Computed values

orthorhombic Mg2YIn3 (Cmmm, no. 65)
functional: r2SCAN meta-GGA
heat of formation: -0.38 eV/atom

orthorhombic BaRu2Ge2 (Fddd, no. 70)
functional: r2SCAN+SOC
remark: doubtful: it includes the strain energy of another functional's geometry
heat of formation: -0.54 eV/atom

spinel ZnGa2O4 (Fd-3m)
functional: HSE06 hybrid DFT
remark: doubtful: it includes the strain energy of another functional's geometry
heat of formation: -1.92 eV/atom

Fe6Co (R-3)
functional: DFT-LDA
remark: doubtful: it includes the strain energy of another functional's geometry
heat of formation: 0.02 eV/atom

NaMnSi2O6 pyroxene
functional: DFT (PBEsol)
heat of formation: -2.43 eV/atom

monoclinic CuSbS2 (copper antimony disulfide) (C2/c, no. 15)
functional: HSE06 hybrid DFT
remark: doubtful: it includes the strain energy of another functional's geometry
heat of formation: -0.15 eV/atom
experiment: CuSbS2 (Pnma): formation enthalpy = -119 kJ/mol, or -0.308 eV/atom (298 K, EMF)

monoclinic Hg3CdSeSTe2 (Pm, no. 6)
functional: PET-OMat-S (machine-learned potential)
heat of formation: -0.24 eV/atom

monoclinic Be3SeS2 (C2/m, no. 12)
functional: rev-vdW-DF2
heat of formation: -0.97 eV/atom

monoclinic TiTa2Si5Ge (C2, no. 5)
functional: PET-MAD-S 1.6 (machine-learned potential)
heat of formation: -0.45 eV/atom

orthorhombic Pt6Cu2Zn (Fmmm, no. 69)
functional: r2SCAN+SOC
remark: doubtful: it includes the strain energy of another functional's geometry
heat of formation: -0.21 eV/atom

tetragonal Na3CrO4 (I-42m, no. 121)
functional: HSE06 hybrid DFT
remark: doubtful: it includes the strain energy of another functional's geometry
heat of formation: -1.77 eV/atom

orthorhombic Au4CuGa2 (Pbam, no. 55)
functional: SevenNet-l3i5 (machine-learned potential)
heat of formation: -0.13 eV/atom

monoclinic Co2Ge3 (C2/c, no. 15)
functional: BEEF-vdW
remark: doubtful: it includes the strain energy of another functional's geometry
heat of formation: -0.05 eV/atom

tetragonal CuMnTe2 (P-4m2, no. 115)
functional: MS-B86bl
remark: doubtful: it includes the strain energy of another functional's geometry
heat of formation: -0.18 eV/atom

MgLaSi2 (I41/amd)
functional: r2SCAN+SOC
remark: doubtful: it includes the strain energy of another functional's geometry
heat of formation: -0.63 eV/atom

monoclinic SrCaMnBiO6 (Cm, no. 8)
functional: r2SCAN meta-GGA
heat of formation: -2.26 eV/atom